DFT results

hybrid DFT (HSE06) run on Si dangling bond (backed by two Si and one O) with added H near the interface of La-doped HfO2/SiO2 on Si(001), interface 4 (lower Si(001) face in contact with SiO2), 0.4 Å into the Si (remark: one site in one model; a lower structure may be missing; this method missed its lab check) finished: energy gained on binding H from an interstitial site 6.5 Å deep in the Si (positive if bound), with EF at the Si valence-band maximum = 1.96 eV, BE vs. interstitial H at depth 6.5 Å in Si (EF at Si midgap, positive = bound) = 2.78 eV, binding energy relative to interstitial H at a depth of 6.5 Å in the Si (positive if bound) with the Fermi level at the Si conduction band minimum = 2.62 eV